Simulation summary

With HSE06, we obtain for C6H18Br2N2Pd in C2/m (on the lattice of C6H18Cl2N2Pd) a theoretical minimum vertical band gap of 3.541 eV.
Calculations on TiCuNS in R-3m (at p = 4 GPa) with r²SCAN yield a lattice parameter along the a axis of 3.471 Å, a c lattice constant of 28.61 Å, a ρ of 5.255 g/cc, an average nearest-neighbor distance of 2.124 Å, a distance from titanium to the closest atom in its first coordination shell of 1.980 Å and a longest Ti–neighbour distance in the first coordination sphere of 2.033 Å.